- monoclinic NpSi2 (C2/c, No. 15), +4.5% biaxial strain parallel to (001), zero out-of-plane strain: DFT (r2SCAN) magnetization M 0.00 μB/atom
- rhombohedral InMgSb (R3m, No. 160), ε_biax = -1.2% in the (0001) plane: DFT (r2SCAN) density of states within about 0.2 eV of the Fermi energy 0.307 states/eV per atom, total energy per atom referenced to zero strain 1.542 meV atom⁻¹, mean in-plane normal stress in the tension-positive convention -0.748 GPa
- rhombohedral SnSe2 (R-3m, No. 166): RPA@r²SCAN E_form -0.43 eV atom⁻¹ [measured: SnSe2 (P-3m1): formation enthalpy -124.7 kJ/mol (298 K)]
- Co2Se3 (P21/m), +0.5% uniaxial strain along [001]: DFT (PBEsol) density of states within about 0.2 eV of the Fermi energy 0.686 states/eV per atom, total energy per atom referenced to zero strain 0.106 meV atom⁻¹, uniaxial stress (tension positive) 0.426 GPa
- cubic Ca8Pt (Fm-3m, No. 225): DFT (r2SCAN) E_form -0.28 eV atom⁻¹
- MgHfCu4 (F-43m): PET-OMAD-S (machine-learned potential) Hill-averaged shear modulus G_H 60.54 GPa, E_Hill 155.6 GPa, elastic tensor component C11 181.2 GPa, elastic tensor component C12 90.37 GPa, elastic tensor component C44 73.40 GPa, Poisson's ratio ν_H in the Hill approximation 0.285
- Ge2Te3 (Pnma): r²SCAN+rVV10 mass density 5.714 g/cm^3, average nearest-neighbour interatomic distance 2.762 Å, a 9.577 Å, lattice parameter b 4.052 Å, lattice parameter c 15.82 Å, mean Te-site bond distance (CN = 3) 2.817 Å
- tetragonal TaBAsO (P4/nmm, No. 129): DFT (r2SCAN) density of states within about 0.2 eV of the Fermi energy 0.453 states/eV per atom
- ferberite (FeWO4) (P2/c, No. 13): DFT (PBEsol) (remark: doubtful: two programs disagree under PBEsol) reflectance at 589 nm 29.82 %, refractive index at 589 nm 3.199, Im(ñ) at 589 nm 0.775, Im(ñ) at 193 nm 1.394 [measured: refractive index 2.4 (ferberite, at 671 nm)]
- tetragonal Ta2Mo5 (I4/mmm, No. 139): DFT (PBEsol) density of states within about 0.2 eV of the Fermi energy 0.505 states/eV per atom, Hill-averaged shear modulus G_H 113.4 GPa, E_Hill 297.3 GPa, elastic tensor component C11 455.4 GPa, elastic tensor component C12 165.5 GPa, elastic tensor component C13 164.8 GPa
- In2B4P3Sb3 (P3m1): PET-OMAD-S (machine-learned potential) elastic tensor component C44 1.86 GPa, Poisson's ratio ν_H in the Hill approximation 0.405
- LaPtGaSi (Cmcm): PET-OMat-S (machine-learned potential) Hill-averaged shear modulus G_H 44.14 GPa, E_Hill 114.6 GPa, Poisson's ratio ν_H in the Hill approximation 0.298, v_L (polycrystal) 4.224 km s⁻¹, transverse sound velocity v_t of the polycrystalline aggregate 2.266 km s⁻¹, Θ_D (elastic) 273.7 K
- tetragonal Mn3Ge (I4/mmm, No. 139): r²SCAN-L (remark: doubtful: it includes the strain energy of another functional's geometry) E_form -0.16 eV atom⁻¹
- triclinic C10H8N2O2Te (P-1, No. 2): SevenNet-l3i5+D3(BJ) (machine-learned potential) (remark: doubtful: it relaxed to a cell whose proportions differ from the given one's by over 8%; without LO-TO splitting) highest-frequency Γ mode without LO–TO splitting 3157 cm⁻¹
- monoclinic MnHgCl2 (C2/m, No. 12): HLE17 maximum site-projected spin moment 4.595 Bohr magnetons
- Cu3AsS3Se (Ama2): PET-OMat-S (machine-learned potential) Hill-averaged shear modulus G_H 27.66 GPa, E_Hill 73.34 GPa, ω_max(Γ) of the simulation cell 309.3 cm⁻¹, E − E(Cm ordering) 3.047 meV atom⁻¹, Poisson's ratio ν_H in the Hill approximation 0.326, v_L (polycrystal) 4.769 km s⁻¹
- Hf2Zn3Al3 (Pmmm): DFT (PBEsol) (remark: without LO-TO splitting) highest-frequency Γ mode without LO–TO splitting 336 cm⁻¹
- tetragonal In2Pt (I4/mcm, No. 140), keeping the In2Cu lattice: DFT (r2SCAN) calculated energy gap 0.00 eV
- monoclinic NaIn2Br3 (C2/c, No. 15), C2 ordering, 56% unlike pairs: DFT (r2SCAN) (remark: doubtful) directional harmonic mean hole mass ⟨1/m_h*⟩⁻¹ 0.501 m_0
- rhombohedral CrMn3Te8 (R-3m, No. 166): BEEF-vdW density of states within about 0.4 eV of the Fermi energy 0.491 states/eV per atom, spin polarisation near the Fermi level 15.61 %, maximum site-projected spin moment 3.116 Bohr magnetons
- trigonal InBP2 (P3m1, No. 156), ε_biax = +1.5% in the (0001) plane: DFT (r2SCAN) a 3.700 Å, lattice parameter c 12.56 Å, mass density 4.183 g/cm^3, average nearest-neighbour interatomic distance 2.178 Å, shortest center-to-vertex distance in the P coordination polyhedron 1.955 Å, maximum distance from P to its first-shell neighbors 2.477 Å
- MgAl2Se4 (Ima2), C2 order: DFT (PBEsol) directional harmonic mean hole mass ⟨1/m_h*⟩⁻¹ 1.074 m_0, Hill-averaged shear modulus G_H 20.14 GPa, E_Hill 52.06 GPa, ω_max(Γ) of the simulation cell 406.6 cm⁻¹, E − E(P-42m ordering) 27.42 meV atom⁻¹, Poisson's ratio ν_H in the Hill approximation 0.292
- orthorhombic KLaTi2O6 (Amm2, No. 38): TPSS CBM effective mass 0.63 m_0
- orthorhombic Nb2WCo4Ag (Pmmm, No. 47): PET-OMat-S (machine-learned potential) Hill-averaged shear modulus G_H 81.12 GPa, E_Hill 214.2 GPa, Poisson's ratio ν_H in the Hill approximation 0.320, v_L (polycrystal) 5.349 km s⁻¹, transverse sound velocity v_t of the polycrystalline aggregate 2.751 km s⁻¹, Θ_D (elastic) 382.3 K
- MgCoCu2B (P4/mmm): BEEF-vdW density of states within about 0.2 eV of the Fermi energy 0.635 states/eV per atom
- tetragonal MnCo5Ga2 (I4/mmm, No. 139), ε_biax = +2% in the (110) plane: DFT (PBEsol) a 4.004 Å, lattice parameter c 11.49 Å, mass density 8.823 g/cm^3, average nearest-neighbour interatomic distance 2.449 Å, shortest center-to-vertex distance in the Ga coordination polyhedron 2.495 Å, maximum distance from Ga to its first-shell neighbors 2.496 Å
- monoclinic Sn2MnSe3S3 (Cm, No. 8), +1.5% biaxial strain parallel to (001), zero out-of-plane strain: hybrid DFT (HSE06) maximum site-projected spin moment 3.757 Bohr magnetons
- tetragonal LiCd2InSe4 (I-42m, No. 121), ε_biax = -1.5% in the (001) plane: hybrid DFT (HSE06) ε_⊥ (normal to the (001) plane) 1.885 %
- Hf2Ni2AlAs (I-42d), +2% uniaxial strain along [001]: r²SCAN+rVV10 (remark: doubtful) directional harmonic mean hole mass ⟨1/m_h*⟩⁻¹ 0.648 m_0
- Au3Cu3P2S8 (P1), on the lattice of Ag3Cu3P2S8: hybrid DFT (HSE06) calculated energy gap 2.40 eV
- monoclinic NaTlIn2ICl3 (Pm, No. 6): HSE12 calculated minimum direct band gap 3.014 eV
- cubic Kr (Im-3m, No. 229): rMS-RPBEl (remark: doubtful) directional harmonic mean hole mass ⟨1/m_h*⟩⁻¹ 3.272 m_0